Computed values

[ωB97M-V//r2SCAN+rVV10] a-HfO2 (6.7 OH/nm²), reaction O-H* + HfCl4 → O-HfCl3* + HCl at a full inhibitor layer of isopropanol (bound by iPrOH + OH* → C3H7O* + H2O; 5.0 per nm²), 1.19 nm² cell (remark: not checked against measurements; from a constrained structure, not a true saddle; one patch of a glass that a learned potential made): E_TS relative to the separated reactants = 1.76 eV, activation barrier from the adsorbed state = 2.28 eV, ΔE‡ shift of the TS level by the inhibitor (inhibited − uninhibited, best site on each) = 3.36 eV
[transition-state theory on rev-vdW-DF2//r2SCAN+rVV10] bare W(110), tris(methylcyclopentadienyl)yttrium adsorbed on a full inhibitor layer of aniline (bound by aniline → C6H6N* + ½ H2; 2.7 per nm²), less one molecule per cell,, 1.48 nm² cell (remark: not checked against measurements; with estimated vibrations): Arrhenius activation energy E_a,des for desorption of the intact molecule, T = 250 °C = 1.50 eV, log10 of the rate constant for non-dissociative desorption in s⁻¹ at 150 °C = 2.0, log10 of the rate constant for non-dissociative desorption in s⁻¹ at 250 °C = 5.4, log10 of the rate constant for non-dissociative desorption in s⁻¹ at 350 °C = 7.7
[transition-state theory on r2SCAN+rVV10] TiN(111), with a full layer of O in the places of the next N, and H on one O in three, carrying the product of O-H* + Mo(NMe2)4 → O-Mo(NMe2)3* + HNMe2, reaction Mo(NMe2)3* + H2 → MoH(NMe2)2* + HNMe2, 0.93 nm² cell, gas at 10 Pa (remark: not checked against measurements; the precursor's own reaction is doubtful): log10(r_net / s⁻¹) per site at 150 °C, competing reactions neglected = -16.7, log10(r_net / s⁻¹) per site at 250 °C, competing reactions neglected = -13.0, log10(r_net / s⁻¹) per site at 350 °C, competing reactions neglected = -10.4, log10(r_net / s⁻¹) per site at 450 °C, competing reactions neglected = -8.6
[optB88-vdW//r2SCAN+rVV10] a-SiO2 (4.1 OH/nm²), reaction O-H* + Ru(EtCp)2 → O-Ru(EtCp)* + EtCpH (Ru(EtCp)2 = bis(ethylcyclopentadienyl)ruthenium) at a full inhibitor layer of phenylphosphonic acid (bound by PhPO3H2 + OH* → PC6H6O3* + H2O; 3.4 per nm²), 1.45 nm² cell (remark: not checked against measurements; a structure isn't fully relaxed; from a constrained structure, not a true saddle; one patch of a glass that a learned potential made; the slab has a lower form): E_TS relative to the separated reactants = 9.37 eV, activation barrier from the adsorbed state = 10.25 eV
[rev-vdW-DF2//r2SCAN+rVV10] clean Ru(0001) surface, bis(ethylcyclopentadienyl)ruthenium adsorbed on a full inhibitor layer of phenol (bound by phenol → C6H5O* + ½ H2; 2.5 per nm²), less one molecule per cell,, 1.57 nm² cell (remark: not checked against measurements): non-dissociative adsorption energy (negative if bound) = -0.88 eV